## NbIn$_{4}$S$_{2}$ (P$\bar{3}$m1, #164)
r2SCAN+rVV10 results
density: 6.34 g/cm³
energy above competing phases: 44 meV/atom
cohesive energy: 3.92 eV/atom
states at Fermi level: 0.48 per eV per atom

## TiMnH$_{4}$ (P4/mmm, #123)
r²SCAN results
density: 4.31 g/cm³
energy above competing phases: 11 meV/atom
cohesive energy: 3.16 eV/atom
states at Fermi level: 0.23 per eV per atom

## Ag$_{3}$VSe$_{4}$ (P$\bar{4}$3m, #215)
r²SCAN results
density: 4.89 g/cm³
energy above competing phases: 6 meV/atom
cohesive energy: 3.31 eV/atom

## Mn$_{2}$NiAl$_{2}$B$_{2}$ (Cmmm, #65)
r²SCAN results
density: 5.68 g/cm³
energy above competing phases: 25 meV/atom
cohesive energy: 4.86 eV/atom
states at Fermi level: 0.36 per eV per atom

## KNa$_{3}$Li(CN$_{2}$)$_{2}$(N$_{3}$) (C2/m, #12)
r²SCAN results
density: 2.21 g/cm³
cohesive energy: 4.36 eV/atom

## Y5ZnSb4 (I4/m)
r²SCAN results
density: 5.65 g/cm³
energy above competing phases: 118 meV/atom
cohesive energy: 4.30 eV/atom
states at Fermi level: 0.36 per eV per atom

## Ti$_{3}$B$_{4}$N (R$\bar{3}$m, #166)
r²SCAN results
density: 4.75 g/cm³
energy above competing phases: 54 meV/atom
cohesive energy: 6.72 eV/atom
states at Fermi level: 0.34 per eV per atom

## RbAuZn (P$\bar{3}$m1, #164)
LDA results
density: 6.61 g/cm³
energy above competing phases: 82 meV/atom
states at Fermi level: 0.27 per eV per atom

## θ-TaN
r²SCAN results
density: 15.03 g/cm³
cohesive energy: 7.71 eV/atom
states at Fermi level: 0.027 per eV per atom
measured: TaN (hexagonal, P-62m): density 14.1 g/cm³ (directly measured, not X-ray density), cohesive energy 7.8 eV per atom (atomization enthalpy at 298 K, thermochemical cycle)

## Se$_{8}$S (C2, #5)
r²SCAN results
density: 4.20 g/cm³
energy above competing phases: 15 meV/atom

## BaTe$_{4}$ (Cmmm, #65), non-spin-polarized
r2SCAN+rVV10 results
density: 5.90 g/cm³
cohesive energy: 3.14 eV/atom
states at Fermi level: 0.347 per eV per atom

## K2PdH6 (Fm-3m)
r2SCAN+rVV10 results
density: 2.42 g/cm³
energy above competing phases: -25 meV/atom
cohesive energy: 2.55 eV/atom

## RbNaCaI$_{3}$Br (Pnma, #62)
r²SCAN results
density: 3.71 g/cm³
energy above competing phases: 16 meV/atom
cohesive energy: 3.09 eV/atom

## LiAl$_{5}$S$_{8}$ (P$\bar{4}$, #81)
r²SCAN results
density: 2.27 g/cm³
energy above competing phases: 25 meV/atom
cohesive energy: 4.37 eV/atom
measured: Li0.5Al2.5S4 (alloy, spinel, Fd-3m): density 2.65 g/cm³ (X-ray density)

## TlCuCd$_{2}$As$_{2}$Se$_{6}$ (I$\bar{4}$2m, #121)
r²SCAN results
density: 5.76 g/cm³
energy above competing phases: 3 meV/atom
cohesive energy: 2.83 eV/atom

## Heusler ScPt$_{2}$In
GGA-PBEsol results
density: 13.27 g/cm³
energy above competing phases: 20 meV/atom
states at Fermi level: 0.45 per eV per atom

## NiCrO$_{3}$ (P$\bar{1}$, #2)
r2SCAN+U results
density: 5.50 g/cm³
energy above competing phases: 41 meV/atom

## Li$_{5}$Sr$_{2}$Mg$_{2}$O$_{2}$F$_{9}$ (P2$_{1}$/m, #11)
r²SCAN results
density: 3.49 g/cm³
energy above competing phases: 37 meV/atom
cohesive energy: 4.84 eV/atom

## Ag2BeSiSe4 (I-4)
revTPSS results
density: 5.32 g/cm³

## YAlB$_{4}$ (Pbam, #55)
r2SCAN+rVV10 results
density: 4.34 g/cm³
energy above competing phases: 7 meV/atom
cohesive energy: 6.10 eV/atom
states at Fermi level: 0.12 per eV per atom

## Fe$_{2}$Al$_{3}$Te$_{2}$ (P2/m, #10)
r²SCAN results
density: 4.95 g/cm³
energy above competing phases: 109 meV/atom
cohesive energy: 3.80 eV/atom
states at Fermi level: 0.25 per eV per atom

## TcAlGe (P4/mmm)
r²SCAN results
density: 7.72 g/cm³
energy above competing phases: 45 meV/atom
cohesive energy: 4.99 eV/atom
states at Fermi level: 0.07 per eV per atom

## Ba7Bi3O2 (I4/mmm)
r2SCAN+rVV10 results
density: 6.44 g/cm³
energy above competing phases: 17 meV/atom
cohesive energy: 4.14 eV/atom
states at Fermi level: 0.38 per eV per atom

## Li3NiIr5Zn (Cm)
GGA-PBEsol results
density: 14.13 g/cm³
energy above competing phases: 49 meV/atom
states at Fermi level: 0.71 per eV per atom